Calculated properties

| compound | space group | case | expt. | functional | remark | result |
|---|---|---|---|---|---|---|
| AuBi2Te | R-3m | - | - | DFT (r2SCAN) | - | lattice constant a 4.350 Å; lattice constant c 21.44 Å; density 10.53 g/cm³; mean distance to the nearest neighbour 3.002 Å; shortest distance between two atoms 2.911 Å |
| In4Rh3La | Im-3m | - | - | DFT (r2SCAN) | - | volume 20.0 Å³/atom |
| MoTa7 | R-3m | - | - | EAM (force field) | - | elastic constant C44 66.47 GPa; Poisson's ratio (Hill average) 0.336; longitudinal speed of sound in a polycrystal 4.312 km/s; transverse speed of sound in a polycrystal 2.142 km/s; elastic Debye temperature 274.8 K |
| ordered Mo0.75W0.25O3 | Cm | - | - | hybrid DFT (HSE06) | doubtful: it includes the strain energy of another functional's geometry | energy of mixing from MoO3 and WO3 in the P21/m structure 1.883 meV/atom |
| fcc nickel(111) | - | 6.0 Å slab | - | DFT (r2SCAN) | - | largest spin moment on one atom 0.884 μB |
| Au4CoRu4 | I4/mmm | - | - | DFT (r2SCAN) | doubtful: it includes the strain energy of another functional's geometry | energy of mixing from Ru4Au5 and Ru4Co5 in the I4/mmm structure 127.5 meV/atom |
| Bi2S2Se | R-3m | 2D sheet, 2 ML | - | rVV10 | - | ionization energy 6.24 eV |
| CuRhTi | I4mm | V_Ti⁰ defect, 27-atom simulation cell, with respect to the elemental phases | - | DFT (r2SCAN) | - | formation energy 3.64 eV |
| TiScLa2O6(010) | P2_1/c | 5.7 Å slab | - | r2SCAN+D3(BJ)-ATM | - | electron affinity 1.95 eV |
| Ti5Ge(010) | Cmmm | 19.1 Å slab | - | hybrid DFT (HSE06) | - | density of states within about 0.2 eV of the Fermi level 0.774 states/eV per atom |
| Ga4Pd3IrCa2 | C222 | Cd_Ga defect (site 1 of 3), substitution level 1/12 | - | hybrid DFT (HSE06) | - | density of states within about 0.4 eV of the Fermi level 0.335 states/eV per atom |
| GaAuTe2 | P1 | Si_Ga defect (next to 1 Au and 4 Te), substitution level 1/8 | - | rVV10 | - | substitution energy 1.02 eV |
| Nb2CoAl3 | - | (10-10) film, about 13 Å thick (on the ordered crystal's own axes), with Ti for the outermost Al | - | hybrid DFT (HSE06) | - | density of states within about 0.2 eV of the Fermi level 0.341 states/eV per atom |
| orthorhombic silicon diselenide | - | Sb_Si defect, substitution level 1/16 | undoped SiSe2 (phase not stated): band gap = 2.4 eV | vdW-DF-C09 | - | theoretical widest gap near the Fermi level 1.391 eV; theoretical gap between filled and empty levels 0.167 eV |
| NiMgSi(010) | Pnma | 7.9 Å slab | - | hybrid DFT (HSE06) | doubtful: it includes the strain energy of another functional's geometry | surface energy 1.49 J/m2 |
| NbRhCuIn | F-43m | (110) surface, 6.7 Å film | - | r2SCAN+rVV10 | - | surface energy 2.04 J/m2 |
| SrCo2Sb2 | I4/mmm | - | - | r2SCAN+rVV10 | - | formation energy -0.37 eV/atom |
| SnAg4Pd | C2/m | - | - | DFT (r2SCAN) | - | shortest distance between two atoms 2.755 Å |
| CrTiAs | P-62m | Al_As defect (next to 6 Cr and 3 Ti), substitution level 1/9 | - | hybrid DFT (HSE06) | doubtful: it includes the strain energy of another functional's geometry | substitution energy -0.92 eV |
| Pb2FeNbO6 | I4/mmm | Sn substituting for Pb, 1 in 6 | - | HSE12s | not the ground state | net spin moment of the cell 15 μB; largest spin moment on one atom 4.296 μB |
| CaYSc2Se4 | P2/m | Zr substituting for Ca, 1 in 4 | - | DFT (r2SCAN) | - | lattice constant a 6.887 Å; lattice constant b 3.975 Å; lattice constant c 6.862 Å; mean distance from the doped site to its 6 nearest neighbours 2.838 Å; change in volume per atom -1.166 % |
| Pt3TeS2Se3 | Cm | 2D sheet, 1-layer | - | HSE12 | doubtful | electron affinity 3.93 eV |
| Nb3Se4 | P63/m | (0001) surface, 3.4 Å film | - | DFT (r2SCAN) | - | work function 4.50 eV |
| Al2Ni3Co2(001) | C2/m | 11.2 Å slab | - | PBEsol+DMFT | - | largest lasting moment of a d shell in the paramagnet 1.482 μB; largest instantaneous moment of a d shell 1.772 μB; mass enhancement of the quasiparticles 3.947 |